| Crystal | Space group | Case | Functional | Result |
|---|---|---|---|---|
| CaLa$_{2}$O$_{4}$ | Fd$\bar{3}$m, cubic | sulfur-for-oxygen substitution, 1 in 32 | r2SCAN meta-GGA | lattice constant a 10.19 Å; mean dopant–neighbour distance over the 4 closest atoms 2.809 Å; volumetric strain based on volume per atom 1.390 % |
| Hf$_{3}$Rh$_{2}$NiInAl$_{2}$ | Cm, monoclinic | neutral aluminum vacancy, 27-atom cell | HSE06 hybrid DFT | average DOS within approximately ±0.4 eV of the Fermi level 0.385 states/eV per atom |